Calculated properties

| compound | space group | system | theory | remark | result |
|---|---|---|---|---|---|
| gas-phase dissociative electron attachment e⁻ + SbMe2(NEtMe) → SbMe2⁻ + NEtMe | - | - | B2GP-PLYP-D3(BJ)//ωB97X-D3(BJ) | not checked against measurements | 0 K thermochemical threshold energy 1.43 eV |
| 4H-silicon carbide | - | Si-on-C antisite defect complexed with As at the Si position (Si_C–As_Si), 4H crystal, complex on hexagonal (h) carbon and cubic (k) silicon sites, Q = 0, electron spin 1/2, roughly Cs geometry | r2SCAN on HSE06 geometries | this charge is never the stable one | net spin magnetization summed over all As sites 0.16 electrons; net spin magnetization summed over all C sites 0.52 electrons; net spin magnetization summed over all Si sites 0.33 electrons |
| Ga-Zn-O in the amorphous phase (Ga:Zn at. ratio 1:1) | - | Zn atom (bonded to 4 O; 3.50 Å from the defect) at interstitial H (charge -1; as H on metal; nearest metals Zn at 1.6 Å, Zn at 2.0 Å, Zn at 3.2 Å, Ga at 3.2 Å and Zn at 3.5 Å) | LAK on r2SCAN geometries | such values missed their lab check; a learned potential made the glass; usually not the lowest form at this charge | C_Q (e²qQ/h) of ⁶⁷Zn 29.5 MHz |
| tetragonal rutile tin dioxide | - | S at the O position (S_O), neutral point defects, number density 1·10²⁰ cm⁻³ | HSE06 (partly with r2SCAN force constants) + T-matrix and Boltzmann transport | the same calculation in r2SCAN missed its lab check | average rate of phonon scattering by defects at 1.5 THz 0.80 ns⁻¹; average rate of phonon scattering by defects at 2 THz 3.6 ns⁻¹; average rate of phonon scattering by defects at 3 THz 71 ns⁻¹; average rate of phonon scattering by defects at 4 THz 48 ns⁻¹; average rate of phonon scattering by defects at 6 THz 56 ns⁻¹; average rate of phonon scattering by defects at 8 THz 77 ns⁻¹ |
| α-cristobalite SiO2(101) with a single-silanol surface concentration of 4.9 × 10¹⁴ cm⁻² | - | reaction O-Zr(C5H5)(NMe2)2* + H2 → O-ZrH(C5H5)(NMe2)* + HNMe2 (co-reactant's ligand exchange; following O-H* + ZrCp(NMe2)3 → O-Zr(C5H5)(NMe2)2* + HNMe2; the grafted Zr is bonded to one O of the surface), calculated in a cell of 1.63 square nanometers | HSE06-D3(BJ)//r2SCAN+rVV10 | r2SCAN+rVV10 missed its lab check on barriers; other bonds change too | backward activation energy from the adsorbed product complex 1.04 eV |
| 3-layer stack of α-In2Se3-type In2S3 (fourfold side down) in AbBcA BcCaB CaAbC stacking | - | stacking listed bottom to top, anions in uppercase | rev-vdW-DF2 | not checked against measurements; rough, as the gap is nearly or fully closed | van der Waals gap between the facing atomic planes of layers 1 and 2 from the bottom 2.854 angstrom; van der Waals gap between the facing atomic planes of layers 2 and 3 from the bottom 2.851 angstrom |
| homogeneous gas reaction TaCl5 + SiHCl → Ta(SiHCl2)Cl4 (bond insertion) | - | - | ωB97X-D3(BJ) | an atom bridges the metal and another atom in the product | entropy of reaction at 298 K and 1 bar -161.9 J/(mol K); zero-point energy correction to the reaction enthalpy 11.1 kJ/mol |
| HZO (HfZrO4) | Pc, no. 7 | W at the Hf position complexed with Mg at the Hf position (W_Hf–Mg_Hf), polar orthorhombic phase, Hf and Zr in alternate (001) planes, charge -2, spin 1, about C1 symmetry, nucleus: O with 1 W at 2.06 Å, 1 Hf at 2.13 Å and 1 Zr at 2.14 Å, 2.06 Å from the atom with the most spin | DD-PBE0 on HSE06 geometries | - | ¹⁷O Fermi contact term 2.19 MHz; axial component of the ¹⁷O hyperfine tensor, (A∥ − A_iso)/2 2.21 MHz; eQV_zz/h at the ¹⁷O nucleus 2.70 MHz; spin density integrated over the atom's Voronoi cell 0.076 electrons |
| copper (Cu) | Fm-3m, no. 225 | vacancy complexed with N in an interstitial position (Vac_Cu–N_i) | PBEsol | not checked against measurements | formation energy relative to the most stable N site 0.89 eV |
| tetragonal P42/nmc ZrO2 with Y substituting 6.25% of the cation sites and Cl substituting 3.12% of the anion sites | - | no applied stress, one SQS realization with cell contents Zr30Y2O62Cl2 | r2SCAN+rVV10 | - | crystal volume per cation-sublattice site 34.90 Å^3 |
| m-phase Hf0.5Zr0.5O2 (P21/c) containing germanium at 6.25% and cerium at 6.25% of all cations | - | no applied stress, one SQS realization with cell contents Hf14Zr14Ge2Ce2O64 | r2SCAN+rVV10 | - | unit-cell angle β 98.4 °; crystal volume per cation-sublattice site 35.03 Å^3 |
| In-Zn-O in the amorphous phase (In:Zn at. ratio 1:2) | - | O atom (of a hydroxyl; neighbours Zn at 1.96 Å (which has 4 O), Zn at 2.18 Å (5 O), In at 2.28 Å (6 O); H at 1.000 Å; 1.0 Å from the defect) at interstitial H (charge -1; as a hydroxyl; nearest metals Zn at 2.5 Å, Zn at 2.7 Å, In at 2.8 Å, Zn at 2.8 Å and In at 3.1 Å) | LAK on r2SCAN geometries | such values missed their lab check; a learned potential made the glass; it may ionize in a larger cell; metals trap two of the electrons, and in HSE06 such forms are almost never as stable as charge +1; includes a lasting rearrangement of the glass | ¹⁷O quadrupole coupling C_Q (eQV_zz/h) -4.31 MHz; asymmetry parameter of the nuclear quadrupole interaction 0.52 |
| perovskite BaTiO3 | - | (001) film clamped to the lattice of LaNiO3, space group P4mm, pseudocubic axes a ≤ b | r2SCAN+rVV10 | not checked against measurements | average a-axis polar displacement of titanium atoms 0.000 angstrom; average polar shift of Ti in the b direction 0.000 angstrom; mean Ti polar displacement along the c axis 0.340 angstrom |
| initially bare Au(111), after adsorbing 6.9 Cl per nm² | - | reaction Cl(g) → Cl(surface), 0.87 nm² cell | rev-vdW-DF2//r2SCAN+rVV10 | r2SCAN+rVV10 missed its lab check; a rebuilt layer, which a real surface needn't reach | mean reaction energy between zero coverage and this coverage -2.40 eV |
| amorphous In-Ga-Zn oxide (In:Ga:Zn = 10:1:1) | - | O atom (bonded to 3 In and 1 Zn; to 3 In without the defect; 3.63 Å from the defect) at interstitial H (charge -1; as a hydroxyl; nearest metals In at 2.5 Å, In at 2.7 Å, In at 2.8 Å, Ga at 2.8 Å and Ga at 2.9 Å) | r2SCAN | not checked against measurements; a learned potential made the glass; it may ionize in a larger cell; metals trap two of the electrons, and in HSE06 such forms are almost never as stable as charge +1; without the cell's charged background, about 0.2 eV higher per unit of positive charge; with the core hole its sign may differ | initial-state O 1s binding energy relative to the average for oxygen in the defect-free film -0.16 eV; initial-state chemical shift of the O 1s XPS binding energy from the same atom's defect-free value -0.12 eV |
| bare Al(100) | - | one impact of a neutral 25 eV Ar atom, incident along the normal, on a line that passes 1.06 Å from Al at the top and 1.96 Å from Al at the top, slab at 0 K | r2SCAN molecular dynamics | one trajectory, not a mean | kinetic energy of the reflected argon atom 1.33 eV; fraction of incident energy retained by the reflected Ar 5.3 %; polar emission angle of reflected argon, measured from the target normal 9 °; angular deflection of the scattered argon from its initial direction 171 ° |
| amorphous In-Ga-Zn-O (In:Ga:Zn = 5:1:3) | - | Zn atom (bonded to 3 O; to 4 O without the defect; 1.47 Å from the defect) at an O vacancy (charge 0; the missing O was bonded to 2 In and 2 Zn; nearest metals Zn at 1.5 Å, In at 1.9 Å, In at 2.0 Å, Zn at 2.9 Å and Zn at 3.5 Å) | LAK on r2SCAN geometries | such values missed their lab check; a learned potential made the glass; the structure isn't a minimum in HSE06 | C_Q (e²qQ/h) of ⁶⁷Zn -14.9 MHz |
| bare Mo(110) | - | C atom (in C2H6N; bonded to 3 H and N; one of 2 alike) of reacted W(NtBu)2(NMe2)2 (split into C10H24N3W (on Mo) and C2H6N (on Mo)), coverage 0.65 per nm² | PBEsol ΔSCF on r2SCAN+rVV10 geometries | not checked against measurements; other products may be lower | core-level C 1s binding-energy shift (relative to C bonded to 3 H and N in gaseous W(NtBu)2(NMe2)2, after adding the adsorbate-free surface's work function) -0.70 eV |
| Mo(110)/a-SiO2/Mo(110) (+1.8 O/nm²) | - | O atom (bonded to 2 Si at 1.62 Å and 1 La at 2.91 Å; bonded to the added La; 3.8 Å into the amorphous SiO2 from the electrode's outer plane) at La on Mo's site (1.6 Å into the amorphous SiO2 from the electrode's outer plane) in a stack | LAK ΔSCF on r2SCAN geometries | atoms' shifts narrowly missed their lab check; one small model of the interface; the stack has a lower, rebuilt form; includes a wider rearrangement of the stack; atoms move off their sites; the shift's zero is unsure by a few tenths of an eV | O 1s core-level shift relative to the mean binding energy 3 to 5.5 Å from the metal in defect-free amorphous SiO2 0.70 eV |
| β-Si3N4(0001) functionalized with NH2 at 6.0/nm² and NH at 6.0/nm² | - | band of the O-C stretch of CH3 bonded to O (2 modes per cell) at the reacting site after the step N-H* + Si(nPr)(OMe)3 → N-Si(nPr)(OMe)2* + MeOH, cell covering 1.5 square nanometres | PBEsol | not checked against measurements; the product may have lower forms | infrared intensity I⊥ (per cell, field perpendicular to the surface plane) 57 km/mol |
| tantalum carbide (TaC) | Fm-3m, no. 225 | freestanding (111) thin film (t = 0.64 nm), 5 atomic layers, Ta-terminated on both sides, T = 300 K, transport along [10-1] | PBEsol + non-self-consistent spin-orbit coupling on rescaled r2SCAN geometries | not checked against measurements | conductance per unit width in the ballistic limit 7.50 G₀/nm; ballistic conductance per unit cross-sectional area 0.906 ×10¹⁵ S/m²; area-normalized ballistic conductance relative to bulk 0.839; CRTA conductivity divided by the bulk value at identical τ 0.368 |
| Ta4N3 | I4/mmm, no. 139 | Ru diffusing interstitially, vacancy-ordered B1 superstructure | r2SCAN | - | QTAIM (Bader) net atomic charge of Ru at the saddle point -1.41 e; m_Ru at the TS 0 μ_B; saddle-point relaxation volume 22.5 Å^3; d_min(Ru-Ta) at the TS 2.32 angstrom; d_min(Ru-N) at the TS 2.86 angstrom |
| amorphous In-Ga-Zn-O (In:Ga:Zn = 3:1:1) | - | O atom (bonded to 3 In; 3.14 Å from the defect) at interstitial H (charge -1; as a hydroxyl; nearest metals Zn at 2.6 Å, In at 2.9 Å, In at 2.9 Å, Ga at 3.0 Å and In at 3.1 Å) | LAK on r2SCAN geometries | such values missed their lab check; a learned potential made the glass; it may ionize in a larger cell; metals trap two of the electrons, and in HSE06 such forms are almost never as stable as charge +1 | ¹⁷O quadrupole coupling C_Q (eQV_zz/h) 4.72 MHz |
| amorphous In-Ga oxide (In:Ga = 1:2) | - | O atom (neighbours Ga at 1.84 Å (which has 5 O), In at 2.16 Å (6 O), In at 2.30 Å (6 O)), defect-free, quenched sample 4, 1 eV broadening, energy scale calibrated to ZnO's measured peak | r2SCAN with half a core hole | such values missed their lab check; a learned potential made the glass | O K-edge absorption threshold (taken at a cross-section of 0.25 Mb) 531.62 eV; O K-edge XAS intensity-weighted average energy (IWAE, 528–548 eV) 538.43 eV; position of the 1st of 4 absorption peaks at the O K edge 533.3 eV; O K-edge XAS peak position (peak 2 of 4) 534.8 eV; energy position of peak 3 of 4 in the O K-edge absorption spectrum 537.2 eV; O K-edge XAS peak position (4th of 4 peaks) 539.7 eV |
| aqueous cleavage of the Si-O bond of Si(CH2CH2CF3)(CH3)2-OSiH3 (a cluster model of a silylated oxide or low-k film) by HF | - | 3 added explicit waters, c(etchant) = 1 mol/L, along the associative path | ωB97M-V/SMD//B3LYP-D4 | this method missed its lab check | gas-phase electronic contribution to the activation free energy at 25 °C 80.1 kJ/mol; continuum solvation contribution to the Gibbs energy of activation at 25 °C -40.2 kJ/mol; zero-point vibrational energy (ZPVE) contribution to the Gibbs energy of activation at 25 °C 10.0 kJ/mol; thermal enthalpy contribution to the Gibbs free energy of activation at 25 °C -1.0 kJ/mol; entropic contribution (−TΔS‡) to the Gibbs free energy of activation at 25 °C 57.4 kJ/mol |
| BAs (F-43m) with Si on 6.25% of the As sites (2.3×10²¹ cm⁻³) | - | periodic array of neutral dopants, at the undoped r2SCAN lattice, no spin-orbit coupling | TASK on r2SCAN geometries | not checked against measurements | Fermi velocity relative to that of the undoped band, corrected for supercell zone folding 0.98; spectral weight of the unfolded band at the Fermi surface 91 %; Si band character at EF 5.9 %; fraction of the band on the replaced host atom prior to doping, at the Fermi surface 3.6 % |
| the gas-phase ligand exchange SiH2I2 + Al(CH3)2Cl → SiHClI2 + AlH(CH3)2 | - | - | transition-state theory with Eckart tunneling on ωB97M-V//ωB97X-D3(BJ) | not checked against measurements | log10 of the ratio of reaction rate to collision rate at 100 °C in the high-pressure limit -17.2; log10 of the ratio of reaction rate to collision rate at 200 °C in the high-pressure limit -14.8; log10 of the ratio of reaction rate to collision rate at 300 °C in the high-pressure limit -13.2; log10 of the ratio of reaction rate to collision rate at 400 °C in the high-pressure limit -12.1 |
| w-aluminum nitride | - | N vacancy defect complexed with Hf at the Al position (Vac_N–Hf_Al), lowest-energy configuration for each charge state | DD-r2SCAN | not checked against measurements | lowest eigenvalue of the elastic dipole tensor in charge state 0 (positive for lattice expansion) 4.3 eV; intermediate principal elastic dipole component, charge 0 (sign convention: positive = expansive) 7.8 eV; largest principal value of the elastic dipole tensor in charge state 0 (positive for lattice expansion) 12.7 eV |
| aqueous cleavage of the Si-Si bond of SiH-Si at a corner of a ten-atom silicon cage capped with H, as on a (111) face (a cluster model of silicon), by HF2⁻ with NH4⁺ | - | 3 extra waters included explicitly, relative to the preassociated etchant at 1 M, direct path without adduct, other than the lowest found | LC-ωPBE-D3(BJ)/SMD//B3LYP-D4 | this method missed its lab check | Gibbs free energy barrier at 25 °C (largest rise from the reactants or any preceding minimum) 142.9 kJ/mol |
| amorphous In-Ga-Zn-O (In:Ga:Zn = 1:2:1) | - | O atom (bonded to 1 In, 1 Ga and 1 Zn; 2.72 Å from the defect) at interstitial H (charge -1; as H on metal; nearest metals Ga at 1.6 Å, Zn at 2.2 Å, Zn at 2.6 Å, Ga at 3.1 Å and Ga at 3.2 Å) | r2SCAN | not checked against measurements; a learned potential made the glass; usually not the lowest form at this charge; includes a lasting rearrangement of the glass; without the cell's charged background, about 0.2 eV higher per unit of positive charge; with the core hole its sign may differ | initial-state O 1s binding energy relative to the average for oxygen in the defect-free film -0.45 eV; initial-state chemical shift of the O 1s XPS binding energy from the same atom's defect-free value -0.11 eV |
| Au substituting for Si near the interface of HfO2/SiO2 on Si0.75Ge0.25(001) pseudomorphically strained to Si | - | 3.0 Å into the Si0.75Ge0.25 from interface 1, its upper (001) face against SiO2 | TASK | one site in one model | 0/-1 trap level above the Si0.75Ge0.25 valence band edge 0.12 eV |
| Zr adatom on free-standing O-doped 1H-MoTe2 monolayer (one upper-face Te replaced by O) | - | at the saddle point for penetration through the sheet | r2SCAN+rVV10 | the spin state depends on the k-mesh | Hirshfeld moment on Zr 0.71 μ_B; total magnetization 0.0 μ_B |